ωB97M-V//r2SCAN+rVV10 run on Si0.5Ge0.5(100)-(2×1) surface, each dimer atom capped by one H, etch step (*Si)SiF3 + HF(g) + H2O(g) → *SiH + H2O(g) + SiF4(g) (HF breaking the last Si-Si back bond, with H2O as the proton's relay; once the site has reacted with 2 HF), at a site where one Si atom starts bonded to F at 1.58, F at 1.59, F at 1.59, Si at 2.33 Å, 1.22 nm² cell (remark: r2SCAN+rVV10 missed its lab check on barriers; one random arrangement of the alloy) finished: activation barrier (from the adsorbed state) = 1.41 eV, transition-state energy (relative to the separated reactants) = 0.69 eV, reverse barrier (from the adsorbed products) = 2.75 eV
optB88-vdW//r2SCAN+rVV10 run on clean Mo(110), reaction C4H9S* → C4H9* + S* at a full inhibitor layer of butanethiol (bound by BuSH → C4H9S* + ½ H2; 5.9 per nm²), 1.54 nm² cell (remark: r2SCAN+rVV10 missed its lab check on layers' densities and losses; a structure isn't fully relaxed) finished: activation barrier = 0.78 eV
HSE06-D3(BJ)//r2SCAN+rVV10 run on otherwise H-covered Si(110), reaction AlCl3(g) → AlCl2* + Cl* (dissociative adsorption) at two bonded surface atoms (bare Si and bare Si), 1.25 nm² cell (remark: r2SCAN+rVV10 missed its lab check on barriers; a higher saddle may lie on the way; the saddle covers only a later part of the step) finished: activation barrier (from the start of the path) = 0.04 eV, transition-state energy (relative to the separated reactants) = -2.29 eV, reverse barrier = 0.03 eV
rev-vdW-DF2//r2SCAN+rVV10 run on amorphous Al2O3 with 7.2×10¹⁴ OH/cm², reaction C3H9OSi* + H* → C3H10OSi at a full inhibitor layer of (diethylamino)trimethylsilane (bound by SiMe3(NEt2) + H* → SiC3H9* + C4H11N; 2.7 per nm²), 1.11 nm² cell (remark: r2SCAN+rVV10 missed its lab check on layers' densities and losses; one patch of a glass that a learned potential made; the slab has a lower form) finished: activation barrier = 0.38 eV, reaction energy (to the adsorbed products) = 0.23 eV, reaction energy (to the separated products) = 1.17 eV, desorption energy of the gaseous product = 0.94 eV
rev-vdW-DF2//r2SCAN+rVV10 run on bare α-quartz SiO2(0001), closed by siloxane bridges, reaction HfCl4 → HfCl3* + Cl* (dissociative adsorption), 1.44 nm² cell (remark: r2SCAN+rVV10 missed its lab check on barriers; a lower path may exist; may be largely strain; the saddle may be that of another motion) finished: activation barrier (from the adsorbed state) = 3.93 eV, transition-state energy (relative to the separated reactants) = 3.60 eV, reverse barrier = 0.57 eV, overall barrier (largest rise from any state to a later one) = 3.93 eV
HSE06-D3(BJ)//r2SCAN+rVV10 with a ωB97M-V cluster correction run on β-Si3N4(0001) with surface group densities of 6.0 nm⁻² for NH2 and 6.0 nm⁻² for NH, etch step (*N)SnF3 + HF(g) → *NH + SnF4(g) (HF breaking the last Sn-N back bond; once the site has reacted with 2 HF; Sn in place of the reacting Si atom; the site also has a dative bond to *NH; the site also has a dative bond to *NH2), 1.50 nm² cell (remark: r2SCAN+rVV10 missed its lab check on barriers) finished: activation barrier (from the adsorbed state) = 1.29 eV, transition-state energy (relative to the separated reactants) = 0.60 eV, reverse barrier (from the adsorbed products) = 1.78 eV, overall barrier (largest rise from any state to a later one, desorption included) = 2.65 eV
r2SCAN+rVV10 run on hydroxylated monoclinic HfO2(-111), with 2.3 terminal OH and 2.3 bridging OH per nm², reaction O-H* + Ta(NtBu)(NEt2)3 → O-Ta(NtBu)(NEt2)2* + HNEt2 (first ligand exchange), 1.31 nm² cell (remark: this method missed its lab check on barriers) finished: activation barrier (from the adsorbed state) = 0.26 eV, transition-state energy (relative to the separated reactants) = -1.65 eV, reverse barrier (from the adsorbed products) = 0.21 eV, overall barrier (largest rise from any state to a later one, desorption included) = 1.28 eV
r2SCAN+rVV10 run on dimer-reconstructed clean (100) surface of germanium, p(2×2) with buckled dimers, etch step (*Ge)2(*GeF)GeF → (*Ge)2GeF2 + *Ge (F moving from its neighbour; once the site has reacted with 1 F2), 1.28 nm² cell (remark: this method missed its lab check on barriers) finished: activation barrier = 1.41 eV, reverse barrier = 0.29 eV
RPBE//r2SCAN+rVV10 run on otherwise hydrogen-covered (000-1) face of 4H-SiC with bilayer steps, reaction SiCl4(g) → SiCl3* + Cl* (dissociative adsorption) at two neighbouring atoms of a step's edge (bare Si and bare Si), 2.62 nm² cell (remark: r2SCAN+rVV10 missed its lab check on barriers; a spin crossing wasn't calculated; its electronic state is in doubt) finished: activation barrier (from the adsorbed state) = 0.57 eV, reverse barrier = 2.56 eV, overall barrier (largest rise from any state to a later one) = 0.76 eV
rev-vdW-DF2//r2SCAN+rVV10 run on otherwise adsorbate-free Si(001) 2×1 surface with one P atom in the subsurface directly under the adsorption site, reaction SiH2* → SiH* + H* (decomposition of an adsorbed fragment; the group's H moves to a surface Si atom that is bonded to its site) bridging neighbouring atoms of two dimers in one row (Si and Si), 2.36 nm² cell (remark: r2SCAN+rVV10 missed its lab check on barriers) finished: activation barrier = 0.84 eV, reverse barrier = 0.74 eV
rev-vdW-DF2//r2SCAN+rVV10 run on HfF4(100) with an extra HfF4 formula unit, ligand transfer F* + Si(CH3)4 → CH3* + SiF(CH3)3, which hands CH3 to the added Hf atom (originally bonded to 6 F), 1.52 nm² cell (remark: r2SCAN+rVV10 missed its lab check on barriers) finished: activation barrier (from the adsorbed state) = 1.46 eV, transition-state energy (relative to the separated reactants) = 1.15 eV, reverse barrier (from the adsorbed products) = 1.22 eV, overall barrier (largest rise from any state to a later one, desorption included) = 1.46 eV
HSE06-D3(BJ)//r2SCAN+rVV10 run on zinc-blende ZnS(110), with one H2S for each top Zn, a third of them split into SH and H, reaction S-H* + SiMe3(NMe2) → S-SiMe3* + HNMe2 (first ligand exchange), 1.22 nm² cell (remark: r2SCAN+rVV10 missed its lab check on barriers; a barrierless path may exist; a higher saddle may lie on the way; a lower path may exist; the reference surface relaxed to a lower form; the saddle covers only a later part of the step) finished: activation barrier (from the start of the path) = 2.88 eV, transition-state energy (relative to the separated reactants) = 1.87 eV, reverse barrier (from the adsorbed products) = 1.10 eV, overall barrier (largest rise from any state to a later one, desorption included) = 2.88 eV
RPBE//r2SCAN+rVV10 run on clean Cu(111), reaction MoCp2H2 → MoH(C5H5)2* + H* (MoCp2H2 = bis(cyclopentadienyl)dihydridomolybdenum), 0.88 nm² cell (remark: r2SCAN+rVV10 missed its lab check on barriers) finished: activation barrier (from the adsorbed state) = 0.74 eV, transition-state energy (relative to the separated reactants) = 1.12 eV
RPBE//r2SCAN+rVV10 run on clean W(110), reaction C6H13S* + H2O → HexSH + OH* at a full inhibitor layer of hexanethiol (bound by HexSH → C6H13S* + ½ H2; 6.1 per nm²), 1.48 nm² cell (remark: r2SCAN+rVV10 missed its lab check on layers' densities and losses; a higher saddle may lie on the way; an unconfirmed saddle; includes a rearrangement of the surface; the reference surface relaxed to a lower form; the saddle may be that of another motion) finished: activation barrier (from the adsorbed state) = 0.74 eV
optB88-vdW//r2SCAN+rVV10 run on a-Si2N2O surface with 1.7 NH2 nm⁻², 3.4 OH nm⁻² and 3.4 NH nm⁻², reaction O-H* + Si2H6 → O-SiH2(SiH3)* + H2, 1.18 nm² cell (remark: r2SCAN+rVV10 missed its lab check on barriers; its edge-sharing tetrahedra may be unusually reactive; one patch of a glass that a learned potential made; the slab has a lower form) finished: activation barrier (from the adsorbed state) = 1.46 eV, transition-state energy (relative to the separated reactants) = 0.88 eV
r2SCAN+rVV10 run on amorphous InGaZnO4 with 6.9×10¹⁴ OH/cm², reaction BuSH → SBu* + H* (by S-H scission; BuSH = butanethiol), 1.16 nm² cell (remark: this method missed its lab check on barriers; a lower path may exist; one patch of a glass that a learned potential made; the slab has a lower form) finished: activation barrier (from the adsorbed state) = 0.54 eV, transition-state energy (relative to the separated reactants) = -0.47 eV
rev-vdW-DF2//r2SCAN+rVV10 run on clean Ru(0001), reaction TiBr4 → TiBr3* + Br*, 1.01 nm² cell (remark: r2SCAN+rVV10 missed its lab check on barriers; a higher saddle may lie on the way; other bonds change too; the adsorbed molecule has a nearly broken bond) finished: activation barrier (from the adsorbed state) = 0.07 eV
r2SCAN+rVV10 run on otherwise clean GaN(11-20) surface, reaction H2(g) + Cl* → H* + HCl(g) (exchange with a surface group; the molecule's H atom bonds to the surface group's Cl atom, and the rest of the molecule stays on the surface) at a surface Ga atom, a neighbouring N bears H, 1.14 nm² cell (remark: not checked against measurements; the saddle covers only part of the step) finished: activation barrier (from the adsorbed state) = 1.28 eV, transition-state energy (relative to the separated reactants) = 1.08 eV, reverse barrier (from an intermediate) = 0.87 eV, overall barrier (largest rise from any state to a later one, desorption included) = 1.40 eV
optB88-vdW//r2SCAN+rVV10 run on wurtzite-type CoO(0001) surface with a bridging OH coverage of 5.7 nm⁻² (model of the native oxide of Co), reaction C6H6N* + H* → aniline at a full inhibitor layer of aniline (bound by aniline + OH* → C6H6N* + H2O; 3.6 per nm²), 1.40 nm² cell (remark: r2SCAN+rVV10 missed its lab check on layers' densities and losses; a lower path may exist; this method nearly closes the oxide's gap) finished: activation barrier = 0.79 eV
r2SCAN on r2SCAN+rVV10 geometries run on methylated silica glass (SiCOH) with equal numbers of methyl groups and Si atoms (simulation cell Si22C22O33H66), reaction Si-CH3 + NH3 → Si-NH2 + CH4 of one molecule with one Si-CH3 bond, at one 1.84 Å bond picked as typical, with the attacked Si bonded to 3 O and 1 C, and the leaving C to 3 H and 1 Si at angles of 109°, 111° and 113° to the bond (remark: barely checked against measurements; the glass is a bond-switching model; other bonds change too; probably about 0.2 eV too low, to judge by coupled cluster on molecules; includes the molecule's move from another atom, where it may react more easily) finished: activation barrier (from the molecule's lowest state beside the bond) = 1.90 eV
ωB97M-V//r2SCAN+rVV10 run on otherwise H-covered AlN(0001)-(2×2) N-adatom surface, reaction Cl* + H* → HCl(g) (recombinative desorption) at an adatom and the nearest rest atom (N-H and Al-Cl), 1.00 nm² cell (remark: r2SCAN+rVV10 missed its lab check on barriers; no saddle was found) finished: activation barrier = 5.03 eV
r2SCAN+rVV10 run on bare CoSi2(111), ending in a Si-Co-Si trilayer, reaction HfCl4 → HfCl3* + Cl*, 1.10 nm² cell (remark: this method missed its lab check on barriers; a higher saddle may lie on the way; an unconfirmed saddle) finished: activation barrier (from the adsorbed state) = 0.06 eV, transition-state energy (relative to the separated reactants) = -1.09 eV
RPBE//r2SCAN+rVV10 run on hydroxylated anatase TiO2(001), with 4.7 terminal OH per nm², etch step *Ti + *OH + HF(g) + NH3(g) → *Ti-F + H2O(g) + NH3(g) (HF turning OH into H2O, with NH3 as the proton's relay), 1.28 nm² cell (remark: not checked against measurements; a barrierless path may exist; a higher saddle may lie on the way; the saddle covers only a later part of the step) finished: activation barrier (from the start of the path) = 0.01 eV, transition-state energy (relative to the separated reactants) = -0.54 eV, overall barrier (largest rise from any state to a later one, desorption included) = 0.09 eV
HSE06-D3(BJ)//r2SCAN+rVV10 run on Si(001)-2×1 with H background coverage around the reaction site and one Sn atom just beneath that site, reaction SiH2Cl2(g) → SiH2Cl* + Cl* (dissociative adsorption) at the two atoms of one dimer (bare Si and bare Si), 2.36 nm² cell (remark: r2SCAN+rVV10 missed its lab check on barriers) finished: activation barrier (from the adsorbed state) = 0.02 eV, transition-state energy (relative to the separated reactants) = -0.52 eV, reverse barrier = 2.00 eV, overall barrier (largest rise from any state to a later one) = 0.02 eV
r2SCAN+rVV10 run on otherwise H-passivated Si(001)-2×1 surface, reaction SiHCl3(g) → SiHCl2* + Cl* (dissociative adsorption; SiHCl2 goes to the As atom and Cl to the Si atom) at the two atoms of one dimer (bare Si and bare As), 2.36 nm² cell (remark: this method missed its lab check on barriers) finished: activation barrier (from the adsorbed state) = 0.94 eV, transition-state energy (relative to the separated reactants) = 0.61 eV, reverse barrier = 0.98 eV, overall barrier (largest rise from any state to a later one) = 0.94 eV